According to LAK, a Ra₂TeF₂(1 0 1) slab [I4/mmm] (d_slab = 8.5 Å) (remark: doubtful: it includes the strain energy of another functional's geometry) has a surface energy of 0.54 J/m2.
According to MACE-MPA-0 (machine-learned potential), the (100) surface of CeScSb [I4/mmm] (8.8 Å film) has a surface energy of 0.91 J/m2.
At the HISS level, the (100) surface of Li2SrAsH [Cmcm] (4.2 Å film) (remark: doubtful: it includes the strain energy of another functional's geometry) shows a surface energy of 0.68 J/m2.
At the EAM (force field) level, the (101) surface of Au8Al [I4/mmm] (3.6 Å film) shows a surface energy of 1.18 J/m2.